Computed values

Within PET-MAD-S 1.6 (machine-learned potential), rhombohedral Cd2Hg6SeSTe6 (R3m) is found to have a single-crystal elastic constant C44 of 8.94 GPa, an ω_max(Γ) of the simulation cell of 226.6 cm^-1, a ΔE_mix vs. R3m CdHg3SeTe3 and R3m CdHg3STe3 of 0.833 meV/atom, a Poisson's ratio (Voigt–Reuss–Hill average) of 0.370, a vL (polycrystal) of 2.811 km/s and a speed of sound (shear waves, polycrystal) of 1.277 km/s.
tetragonal Fe4Ni (I4/m) was studied in EAM (force field), where its single-crystal elastic constant C44 equals 112.0 GPa.
Within SevenNet-l3i5 (machine-learned potential), tetragonal Cs2CdF4 (I4/mmm) is found to have a single-crystal elastic constant C44 of 10.05 GPa, a Poisson's ratio (Voigt–Reuss–Hill average) of 0.307, a vL (polycrystal) of 3.181 km/s, a speed of sound (shear waves, polycrystal) of 1.679 km/s and an elastic-constant Debye temperature TD of 198.7 K.
Within MACE-MPA-0 (machine-learned potential), trigonal HfTi2N3 (P-3m1) is found to have a single-crystal elastic constant C44 of 165.8 GPa, a Poisson's ratio (Voigt–Reuss–Hill average) of 0.254, a vL (polycrystal) of 7.325 km/s, a speed of sound (shear waves, polycrystal) of 4.206 km/s and an elastic-constant Debye temperature TD of 638.8 K.
Within PET-OMat-S+D3(BJ) (machine-learned potential), rhombohedral Y4AlGaN6 (R3) is found to have a single-crystal elastic constant C44 of 65.00 GPa, an ω_max(Γ) of the simulation cell of 642.4 cm^-1, a ΔE_mix vs. R3 Y2AlN3 and R3 Y2GaN3 of 3.221 meV/atom, a Poisson's ratio (Voigt–Reuss–Hill average) of 0.366, a vL (polycrystal) of 5.940 km/s and a speed of sound (shear waves, polycrystal) of 2.730 km/s.
tetragonal Hg4ZnTe5 (I-4m2) was studied in MACE-MPA-0+D3(BJ) (machine-learned potential), where its single-crystal elastic constant C44 equals 20.69 GPa, its Poisson's ratio (Voigt–Reuss–Hill average) equals 0.351, its vL (polycrystal) equals 2.841 km/s, its speed of sound (shear waves, polycrystal) equals 1.363 km/s and its elastic-constant Debye temperature TD equals 140.9 K.
rhombohedral Fe3Cu3Al2 (R-3m) was studied in EAM (force field), where its single-crystal elastic constant C44 equals 43.11 GPa.
Within PET-MAD-S 1.6+D3(BJ) (machine-learned potential), Mg2AsBr (R3m) is found to have a single-crystal elastic constant C44 of 11.68 GPa.
Within MACE-MPA-0 (machine-learned potential), rhombohedral Mg2Zn3O5 (R3m) is found to have a single-crystal elastic constant C44 of 38.21 GPa and a Poisson's ratio (Voigt–Reuss–Hill average) of 0.339.
Within r2SCAN+D3(BJ), hexagonal WMoSe4 (P-6m2) is found to have a single-crystal elastic constant C44 of 16.91 GPa and a Poisson's ratio (Voigt–Reuss–Hill average) of 0.210.
hexagonal FePtNi2 (P-6m2) was studied in EAM (force field), where its single-crystal elastic constant C44 equals 53.50 GPa, its Poisson's ratio (Voigt–Reuss–Hill average) equals 0.359, its vL (polycrystal) equals 4.208 km/s, its speed of sound (shear waves, polycrystal) equals 1.971 km/s and its elastic-constant Debye temperature TD equals 289.9 K.
Within PET-OMat-S (machine-learned potential), tetragonal RuCoSi2 (P4/mmm) is found to have a single-crystal elastic constant C44 of 87.88 GPa.